According to DFT (PBEsol), tin-site lead (PbSn) (next to 3 Ge and 1 Sn) in Sn5SiGe6 in P1, No. 1 (1 in 10) has a density of states within about 0.4 eV of the Fermi energy of 0.126 states/eV per atom. According to r2SCAN meta-GGA, vanadium-site lead (Pb_V) (site 2 of 2) in Ta2Nb2V3C7 (tantalum niobium vanadium carbide) in R-3m, No. 166 (11.1% Pb) has a density of states within about 0.4 eV of the Fermi energy of 0.432 states/eV per atom. At the DFT (PBEsol) level, zirconium-site tungsten (WZr) in C15 ZrCo2 in Fd-3m, No. 227 (1 in 8) shows a density of states within about 0.4 eV of the Fermi energy of 1.330 states/eV per atom. At the r2SCAN meta-GGA level, a neutral antimony-site vacancy (VSb) in Cu3SbSe4 in P-43m, No. 215 (32-atom cell) shows a density of states within about 0.4 eV of the Fermi energy of 0.593 states/eV per atom. According to r2SCAN meta-GGA, Fe2Ni3 intermetallic in C2/m, No. 12 has a density of states within about 0.4 eV of the Fermi energy of 0.727 states/eV per atom, a spin polarization near the Fermi level of -62.58 %, a GH of 73.38 GPa, a VRH Young's modulus of 196.0 GPa, a largest local spin magnetic moment μ_spin of 3.052 μ_B and a ν_VRH of 0.336. At the DFT (PBEsol) level, Pb substituting for Sn in Pd9Sn2Bi in P4/mmm (1 in 4) shows a density of states within about 0.4 eV of the Fermi energy of 0.348 states/eV per atom. According to DFT (PBEsol), tellurium-site selenium (SeTe) (site 2 of 2) in Cu2CdSnSTe3 in Cm, No. 8 (1 in 12) has a density of states within about 0.4 eV of the Fermi energy of 0.132 states/eV per atom. At the HSE06 hybrid DFT level, niobium-site bismuth (BiNb) in 211 MAX phase Nb2AlC (1 in 16) shows a density of states within about 0.4 eV of the Fermi energy of 0.308 states/eV per atom. At the r2SCAN+D3(BJ)-ATM level, a neutral yttrium-site vacancy (VY) in Y2Ir3Ga intermetallic in R-3m, No. 166 (24-atom cell) (remark: doubtful: the average over energy may be far from the value at the Fermi level itself, and can even change the other way) shows a density of states within about 0.4 eV of the Fermi energy of 0.621 states/eV per atom. At the rMS-RPBEl level, Pt5ZnAs (platinum zinc arsenide) in P4/mmm, No. 123 shows a density of states within about 0.4 eV of the Fermi energy of 0.456 states/eV per atom. According to DFT (PBEsol), a neutral arsenic-site vacancy (VAs) (site 2 of 2) in In2Al2NAs3 in Amm2, No. 38 (32-atom cell) has a density of states within about 0.4 eV of the Fermi energy of 0.117 states/eV per atom. At the r2SCAN+SOC level, a neutral W vacancy (site 2 of 4) in VW7 in P4/mmm (32-atom cell) shows a density of states within about 0.4 eV of the Fermi energy of 0.447 states/eV per atom. At the r2SCAN meta-GGA level, MgCu2In intermetallic in P6_3/mmc, No. 194 shows a density of states within about 0.4 eV of the Fermi energy of 0.280 states/eV per atom. At the r2SCAN+rVV10 level, iron-site zinc (ZnFe) in CuAl2-type FeGe2 (1 in 8) shows a density of states within about 0.4 eV of the Fermi energy of 0.365 states/eV per atom, a spin polarization near the Fermi level of 0.98 %, a net spin magnetization integrated over the cell of 10.41 μ_B and a largest local spin magnetic moment μ_spin of 2.194 μ_B. According to r2SCAN+SOC, a neutral nitrogen-site vacancy (VN) (next to 6 Zr) in HfZr3N2 (hafnium zirconium nitride) in P-3m1, No. 164 (36-atom cell) has a density of states within about 0.4 eV of the Fermi energy of 0.657 states/eV per atom. According to DFT (PBEsol), a neutral zinc-site vacancy (VZn) in PtCu6Zn intermetallic in P4/mmm, No. 123 (32-atom cell) has a density of states within about 0.4 eV of the Fermi energy of 0.313 states/eV per atom.